With EAM (force field), we obtain for Co11Cu3 (space group P-6m2) a VRH shear modulus G of 64.31 GPa, a VRH Young's modulus of 170.9 GPa, an elastic constant C11 of 252.4 GPa, an elastic constant C12 of 141.6 GPa, an elastic constant C13 of 99.26 GPa and an elastic constant C33 of 315.1 GPa.